Computed values

- Ca$_{2}$ZnSi (Fm$\bar{3}$m, no. 225): optB88-vdW N(E) within ~0.4 eV of E$_{F}$ 0.301 states/eV per atom
- Y3Sc5S8 (R-3m), In substituting for Sc (site 1 of 3), 1 in 10: BEEF-vdW N(E) within ~0.4 eV of E$_{F}$ 0.501 states/eV per atom
- Sc5Co2Au (Fmmm), neutral Co vacancy (site 2 of 2), 32-atom cell: DFT (LDA) N(E) within ~0.4 eV of E$_{F}$ 1.162 states/eV per atom
- L12 TiPd$_{3}$ (Pm$\bar{3}$m, no. 221): r2SCAN+D3(BJ) N(E) within ~0.4 eV of E$_{F}$ 0.762 states/eV per atom
- ordered PtNi$_{3}$Ge$_{1.5}$Si$_{2.5}$ (Pm, no. 6), $\mathrm{B_{i}}$ (q = 0) defect, 32-atom supercell: DFT (r2SCAN) N(E) within ~0.4 eV of E$_{F}$ 0.310 states/eV per atom
- FeCo$_{3}$Ga$_{4}$ (P4/mmm, no. 123): DFT-PBEsol N(E) within ~0.4 eV of E$_{F}$ 0.695 states/eV per atom, maximum spin magnetic moment on a single atom 0.071 μ_B
- ZrNb$_{2}$MoN$_{4}$ (P3m1, no. 156), $\mathrm{v_{N}}$ (q = 0) defect (next to 3 Mo and 3 Nb), 32-atom supercell: hybrid DFT (HSE06) N(E) within ~0.4 eV of E$_{F}$ 0.325 states/eV per atom
- Pt$_{3}$In$_{8}$Ga (Pm$\bar{3}$m, no. 221): rMS-RPBEl N(E) within ~0.4 eV of E$_{F}$ 0.336 states/eV per atom
- PdCoO$_{2}$ delafossite, $\mathrm{Mo_{Co}}$ defect, 1 out of 7: DFT-PBEsol N(E) within ~0.4 eV of E$_{F}$ 0.466 states/eV per atom, spin polarization ratio near the Fermi energy 14.78 %, total spin moment per cell 1.98 μ_B, maximum spin magnetic moment on a single atom 1.037 μ_B
- PtPdAuBi (F$\bar{4}$3m, no. 216), $\mathrm{Mg_{Bi}}$ defect, 1 out of 8: DFT-PBEsol N(E) within ~0.4 eV of E$_{F}$ 0.437 states/eV per atom
- Hf$_{3}$Zr$_{7}$Ga$_{3}$Sb$_{3}$ (P$\bar{6}$2m, no. 189): hybrid DFT (HSE06) N(E) within ~0.4 eV of E$_{F}$ 0.432 states/eV per atom
- NbW$_{3}$S$_{2}$Se$_{6}$ (Imm2, no. 44), $\mathrm{Se_{W}}$ (q = 0) defect (next to 4 S and 2 Se), 24-atom supercell: HSE06+D3(BJ) N(E) within ~0.4 eV of E$_{F}$ 0.133 states/eV per atom